Simulation summary

(11-20)-oriented Hg2SeTe surface (P3m1, No. 156), thickness t = 9.1 Å | PBE | surface energy: 0.1 J/m²
α-NiS (P63/mmc), (10-10) surface, 8.8 Å film | MACE-MPA-0 (machine-learned potential) | surface energy: 0.5 J/m²
(11-20)-oriented w-InN surface, thickness t = 7.1 Å | r²SCAN (remark: doubtful: it includes the strain energy of another functional's geometry) | surface energy: 1.5 J/m²
Mg2AsI (P3m1), (11-20) surface, 8.2 Å film | SCAN (remark: doubtful: it includes the strain energy of another functional's geometry) | surface energy: 0.5 J/m²
Co3Cu2 (C2/m), (001) surface, 11.8 Å film | MEAM (force field) | surface energy: 1.7 J/m²
(11-20)-oriented SnSeTe surface (P3m1, No. 156), thickness t = 6.2 Å | PET-OMAD-S (machine-learned potential) | surface energy: 0.4 J/m²
(1 0 0)-oriented TaW surface (Cmmm, No. 65), thickness t = 6.5 Å | MACE-MPA-0 (machine-learned potential) | surface energy: 3.4 J/m²
(1 1 0)-oriented YCu surface (Pm-3m, No. 221), thickness t = 9.7 Å | LDA (remark: doubtful: it includes the strain energy of another functional's geometry) | surface energy: 1.3 J/m²
(1 1 1)-oriented AuCu3-type LuGa3 surface, thickness t = 9.6 Å | WC (remark: doubtful: it includes the strain energy of another functional's geometry) | surface energy: 1.1 J/m²
(0 1 0)-oriented ScNbGa2Sb2 surface (Amm2, No. 38), thickness t = 7.9 Å | PBEsol | surface energy: 1.1 J/m²
(1 1 0)-oriented CsRbGeF6 surface (F-43m, No. 216), thickness t = 9.5 Å | LDA (remark: doubtful: it includes the strain energy of another functional's geometry) | surface energy: 0.2 J/m²
C54 TiGe2 (Fddd), (100) surface, 6.2 Å film | BLYP (remark: doubtful: it includes the strain energy of another functional's geometry) | surface energy: 0.9 J/m²
(1 1 0)-oriented Li2O surface (Fm-3m, No. 225), thickness t = 13.1 Å | vdW-DF-cx | surface energy: 1.2 J/m²
CaGa2As2 (R-3m), (11-20) surface, 4.0 Å film | rev-vdW-DF2 (remark: doubtful: it includes the strain energy of another functional's geometry) | surface energy: 0.7 J/m²
HfZrN (Pmn21), (100) surface, 4.9 Å film | r²SCAN (remark: doubtful: it includes the strain energy of another functional's geometry) | surface energy: 2.4 J/m²
SnSiO4 (Cmmm), (010) surface, 6.5 Å film | SevenNet-l3i5 (machine-learned potential) | surface energy: 0.9 J/m²
(1 0 0)-oriented Ga5P2As3 surface (Imm2, No. 44), thickness t = 7.9 Å | r²SCAN | surface energy: 0.8 J/m²
(0001)-oriented β-Ge3N4 surface, thickness t = 6.2 Å | PET-OMAD-S (machine-learned potential) | surface energy: 2.0 J/m²
(1 0 0)-oriented Sc4InN5 surface (C2/m, No. 12), thickness t = 9.2 Å | PBEsol | surface energy: 3.3 J/m²
(1 0 0)-oriented Sr2ZrSnO6 surface (P4/mbm, No. 127), thickness t = 11.6 Å | r²SCAN | surface energy: 1.3 J/m²
TaNbC2 (C2/m), (010) surface, 4.7 Å film | r²SCAN (remark: doubtful: it includes the strain energy of another functional's geometry) | surface energy: 3.5 J/m²
(11-20)-oriented AgCuAl2 surface (R3m, No. 160), thickness t = 5.8 Å | EAM (force field) | surface energy: 1.2 J/m²
(1 0 0)-oriented LiC surface (Immm, No. 71), thickness t = 9.1 Å | LAK (remark: doubtful: it includes the strain energy of another functional's geometry) | surface energy: 0.6 J/m²
TiTa2 (P-3m1), (0001) surface, 8.5 Å film | EAM (force field) | surface energy: 2.3 J/m²